First-principles data

Ti2Co2Cu2GaAl (P-4m2), neutral Ga-on-Cu antisite, 32-atom cell
functional: r2SCAN+SOC
density of states N(E) averaged over approximately EF ± 0.4 eV: 0.681 states/eV per atom

Co2AlSi2 (P-3m1), Mo substituting for Al, 1 in 6
functional: HSE06
density of states N(E) averaged over approximately EF ± 0.4 eV: 0.174 states/eV per atom

rhombohedral Sc₂IrCo₃ (R3̄m, rhombohedral)
functional: HSE06
density of states N(E) averaged over approximately EF ± 0.4 eV: 0.740 states/eV per atom

1T-CrTe2 (P-3m1), neutral H interstitial, 27-atom cell
functional: LDA
density of states N(E) averaged over approximately EF ± 0.4 eV: 0.503 states/eV per atom
spin polarization ratio near the Fermi energy: 47.06 %
largest atomic spin magnetic moment: 3.085 Bohr magnetons

tetragonal MoIrCo₃Ni₃ (P4̄m2, tetragonal), Al-on-Ni substitution (next to 4 Co, 4 Ir and 4 Ni), 1 out of 12
functional: GGA-PBEsol
density of states N(E) averaged over approximately EF ± 0.4 eV: 1.285 states/eV per atom
spin polarization ratio near the Fermi energy: -13.95 %
largest atomic spin magnetic moment: 0.884 Bohr magnetons

W₂N₃, O-on-N substitution (3-fold site) in a sheet, 1 out of 21
functional: LDA
density of states N(E) averaged over approximately EF ± 0.4 eV: 0.362 states/eV per atom

monoclinic Hf₆Fe₅Rh (C2/m, monoclinic)
functional: r²SCAN
density of states N(E) averaged over approximately EF ± 0.4 eV: 0.483 states/eV per atom
spin polarization ratio near the Fermi energy: 42.91 %
largest atomic spin magnetic moment: 0.888 Bohr magnetons

Ti2SbS (R3m), neutral O interstitial, 52-atom cell
functional: OFR2
density of states N(E) averaged over approximately EF ± 0.4 eV: 0.699 states/eV per atom

monoclinic SrIrZnO₅ (C2/c, monoclinic), Cu-on-Zn substitution, 1 out of 4
functional: r²SCAN
density of states N(E) averaged over approximately EF ± 0.4 eV: 0.265 states/eV per atom
spin polarization ratio near the Fermi energy: 25.96 %
total spin magnetic moment of the cell: 10.69 Bohr magnetons
largest atomic spin magnetic moment: 1.215 Bohr magnetons

rhombohedral AgCu (R3̄m, rhombohedral), Cd-on-Ag substitution (site 3 of 3), Cd doping level: 6.67%
functional: r²SCAN
density of states N(E) averaged over approximately EF ± 0.4 eV: 0.266 states/eV per atom

monoclinic Ta₂W₂S₇Se (Cm, monoclinic), Sb-on-S substitution (site 7 of 7), 1 out of 21
functional: HSE06+D3(BJ)
density of states N(E) averaged over approximately EF ± 0.4 eV: 0.226 states/eV per atom

PtIn2 (Fm-3m), Cr substituting for In, 1 in 16
functional: BLYP
remark: doubtful: a missing or small moment may come from starting with too little spin, or none
density of states N(E) averaged over approximately EF ± 0.4 eV: 0.561 states/eV per atom

monoclinic Ni₃PtSi₄ (Pm, monoclinic)
functional: r²SCAN
density of states N(E) averaged over approximately EF ± 0.4 eV: 0.269 states/eV per atom
GH: 90.48 GPa
polycrystalline Young's modulus (Hill): 233.1 GPa
E_mix (ref. NiSi and PtSi, both Pnma): 4.365 meV per atom
polycrystalline Poisson's ratio ν (Hill average): 0.288
longitudinal sound velocity vl (polycrystalline): 6.207 km/s

monoclinic NpAl₄ (C2/c, monoclinic)
functional: GGA-PBEsol
remark: not the ground state
density of states N(E) averaged over approximately EF ± 0.4 eV: 1.461 states/eV per atom
spin polarization ratio near the Fermi energy: 68.15 %
largest atomic spin magnetic moment: 3.454 Bohr magnetons

tetragonal Hf₄Ta₄Te₃Se (I4mm, tetragonal)
functional: HSE06+D3(BJ)
density of states N(E) averaged over approximately EF ± 0.4 eV: 0.446 states/eV per atom
E_mix (ref. HfTaSe and HfTaTe, both P4/nmm): 8.163 meV per atom

hexagonal MnCuGa (P6₃/mmc, hexagonal), Au-on-Cu substitution, 1 out of 12
functional: r²SCAN
density of states N(E) averaged over approximately EF ± 0.4 eV: 0.459 states/eV per atom
spin polarization ratio near the Fermi energy: -41.50 %
total spin magnetic moment of the cell: 41.49 Bohr magnetons
largest atomic spin magnetic moment: 3.498 Bohr magnetons

CaIn3 (P63/mmc), neutral Ca vacancy, 24-atom cell
functional: GGA-PBEsol
density of states N(E) averaged over approximately EF ± 0.4 eV: 0.530 states/eV per atom

trigonal NbMo₂CrC₂ (P3m1, trigonal), Ti-on-Nb substitution, 1 out of 4
functional: HSE06
remark: doubtful: the average over energy may be far from the value at the Fermi level itself, and can even change the other way
density of states N(E) averaged over approximately EF ± 0.4 eV: 0.383 states/eV per atom

A15 V₃Co
functional: vdW-DF3-opt2
density of states N(E) averaged over approximately EF ± 0.4 eV: 1.055 states/eV per atom

tetragonal TiPd₆In (P4/mmm, tetragonal), neutral Ti-on-Pd antisite defect (next to 8 Pd and 4 Ti), calculated in a cell of 32 atoms
functional: r²SCAN
density of states N(E) averaged over approximately EF ± 0.4 eV: 0.435 states/eV per atom

hexagonal La₃Pt₂NiZn₃ (P6̄2m, hexagonal), neutral Pt-on-Zn antisite defect, calculated in a cell of 27 atoms
functional: mBEEF
density of states N(E) averaged over approximately EF ± 0.4 eV: 0.621 states/eV per atom

rhombohedral Zr₂Ti₂NbN₅ (R3̄m, rhombohedral)
functional: r²SCAN
density of states N(E) averaged over approximately EF ± 0.4 eV: 0.399 states/eV per atom

zeta-Cu₁₀Sn₃ (P6₃/m, hexagonal)
functional: BEEF-vdW
density of states N(E) averaged over approximately EF ± 0.4 eV: 0.225 states/eV per atom

rhombohedral Sc₈CN₃S₃ (R3̄m, rhombohedral)
functional: mBEEF
density of states N(E) averaged over approximately EF ± 0.4 eV: 0.333 states/eV per atom

cubic MgZrPtAg (F4̄3m, cubic), Ti-on-Zr substitution, 1 out of 8
functional: r2SCAN+SOC
density of states N(E) averaged over approximately EF ± 0.4 eV: 0.603 states/eV per atom

L12 VCo₃, Mo-on-vanadium substitution, 1 out of 8
functional: mBEEF
density of states N(E) averaged over approximately EF ± 0.4 eV: 0.697 states/eV per atom

TiPd2Zn (I4/mmm), V substituting for Ti, 1 in 8
functional: GGA-PBEsol
remark: doubtful: the average over energy may be far from the value at the Fermi level itself, and can even change the other way
density of states N(E) averaged over approximately EF ± 0.4 eV: 0.696 states/eV per atom

BaPtZn (P63/mmc)
functional: r2SCAN+SOC
density of states N(E) averaged over approximately EF ± 0.4 eV: 0.418 states/eV per atom

cubic Ta₃Ga₂N (P4₁32, cubic), P-on-N substitution, P doping level: 25%
functional: HSE06
remark: doubtful: the average over energy may be far from the value at the Fermi level itself, and can even change the other way
density of states N(E) averaged over approximately EF ± 0.4 eV: 0.326 states/eV per atom

La2Ir2Cu (C2/m), neutral Cu-on-Ir antisite, 30-atom cell
functional: HSE06
density of states N(E) averaged over approximately EF ± 0.4 eV: 0.481 states/eV per atom

trigonal Ta₃Nb₂C₂N₃ (P3m1, trigonal)
functional: HSEsol
density of states N(E) averaged over approximately EF ± 0.4 eV: 0.346 states/eV per atom

monoclinic HfTi₅V₂N₄ (Pm, monoclinic), Mo-on-vanadium substitution (site 1 of 2), Mo doping level: 25%
functional: r2SCAN+D3(BJ)-ATM+SOC
density of states N(E) averaged over approximately EF ± 0.4 eV: 0.518 states/eV per atom